compound  symmetry  case  method  surface energy γ [J m-2]
Zr4AuAg  P4/mmm  (110) surface, 6.9 Å film  DFT-r2SCAN  1.83